Simulation summary

Task: estimate the PBEsol ΔSCF on r²SCAN+rVV10 geometries result for a surface Si atom (bonded to 3 N, and to O of the adsorbate; 0.2 Å below the adsorbate-free surface's top heavy atom) beside intact adsorbed Ti(OiPr)4 on β-Si3N4 (0001) surface without adsorbates (θ = 0.67 nm⁻²) (remark: its lab check passed, but had no case like this; the surface is metastable, as it has a lower form).
Answer: BE(Si 2p3/2) relative to E_vac of the surface prior to adsorption (single-line experimental calibration) 106.98 eV and Si 2p3/2 binding energy shift relative to the substrate peak 0.25 eV

Task: estimate the r²SCAN ΔSCF on r²SCAN+rVV10 geometries result for a Si atom (in C4H12NSi; bonded to 2 C and N, and to C of the surface) of reacted SiMe3(NMe2) (split into C4H12NSi (on C and Si) and CH3 (on Si)) on 4H-SiC (11-20), clean (θ = 0.93 nm⁻²) (remark: its lab check passed, but had no case like this; other products may be lower).
Answer: BE(Si 2p3/2) relative to E_vac of the surface prior to adsorption (single-line experimental calibration) 106.82 eV, Si 2p3/2 binding energy shift relative to the substrate peak 1.28 eV, initial-state Si 2p3/2 chemical shift referenced to the substrate signal 0.72 eV and final-state contribution to the Si 2p3/2 core-level shift relative to the substrate peak 0.56 eV

Task: estimate the PBEsol ΔSCF on r²SCAN+rVV10 geometries result for a Si atom (in I2Si; bonded to 2 I, and to Ge of the surface) of reacted SiI4 (split into I2Si (on Ge) and 2 × I (on Ge)) on bare Ge(100) p(2×2) surface with tilted dimers (θ = 0.78 nm⁻²) (remark: its lab check passed, but had no case like this; other products may be lower).
Answer: BE(Si 2p3/2) relative to E_vac of the surface prior to adsorption (single-line experimental calibration) 105.33 eV

Q: What does PBEsol ΔSCF on r²SCAN+rVV10 geometries give for a surface Si atom (bonded to 3 Si, and to C of the adsorbate; 1.0 Å below the adsorbate-free surface's top heavy atom) beside intact adsorbed acetylacetone (enol) on bare Si(111), with adatoms and rest atoms (2×2) (coverage 0.65 per nm²) (remark: the real surface's full reconstruction is left out; at best metastable, as a reacted form is lower)?
A: The BE(Si 2p3/2) relative to E_vac of the surface prior to adsorption (single-line experimental calibration) is 104.30 eV and the Si 2p3/2 binding energy shift relative to the substrate peak is 0.07 eV.

Q: What does PBEsol ΔSCF on r²SCAN+rVV10 geometries give for a Si atom (in SiH3; bonded to 3 H, and to Ge of the surface) of reacted Si2H6 (split into SiH3 (on Si) and SiH3 (on Ge)) on pristine Si0.5Ge0.5(100) with buckled dimers in a p(2×2) arrangement (θ = 0.82 nm⁻²) (remark: its lab check passed, but had no case like this; one random arrangement of the alloy; other products may be lower)?
A: The BE(Si 2p3/2) relative to E_vac of the surface prior to adsorption (single-line experimental calibration) is 105.04 eV and the Si 2p3/2 binding energy shift relative to the substrate peak is 0.75 eV.

Q: What does PBEsol ΔSCF on r²SCAN+rVV10 geometries give for a Si atom (in ClH3NSi; bonded to H, N and Cl, and to O of the surface) of the adsorbed product of the step O-SiHCl2* + NH3 → O-SiHCl(NH2)* + HCl (earlier: SiHCl3 binds at O-H and loses Cl as HCl) on (101) face of alpha-cristobalite SiO2 carrying 4.9 hydroxyls per square nanometre as single silanols (θ = 0.61 nm⁻²) (remark: its lab check passed, but had no case like this; the product may have lower forms)?
A: The BE(Si 2p3/2) relative to E_vac of the surface prior to adsorption (single-line experimental calibration) is 108.29 eV and the Si 2p3/2 binding energy shift relative to the substrate peak is -0.11 eV.

Q: What does r²SCAN ΔSCF on r²SCAN+rVV10 geometries give for a Si atom (in Cl5Si2; bonded to 3 Cl and Si) of the adsorbed product of the step O-H* + Si2Cl6 → O-Si(SiCl3)Cl2* + HCl (SiCl3 = trichlorosilyl) on hydroxylated wurtzite ZnO(10-10) slab with surface densities of 3.0 terminal OH, 3.0 bridging OH and 3.0 H2O per nm² (θ = 0.75 nm⁻²) (remark: its lab check passed, but had no case like this; the product may have lower forms)?
A: The BE(Si 2p3/2) relative to E_vac of the surface prior to adsorption (single-line experimental calibration) is 107.70 eV.

Q: What does PBEsol ΔSCF on r²SCAN+rVV10 geometries give for a surface Si atom (bonded to 4 Ti and Si, and to C of the adsorbate; level with the adsorbate-free surface's top heavy atom) beside intact adsorbed CF on clean C54-TiSi2(001) (θ = 0.64 nm⁻²) (remark: its lab check passed, but had no case like this; the thin slab distorts; the surface is metastable, as it has a lower form; at best metastable, as a reacted form is lower)?
A: The Si 2p3/2 core-level binding energy relative to E_F (calibrated against one experimental peak) is 99.47 eV and the Si 2p3/2 binding energy shift relative to the substrate peak is 0.32 eV.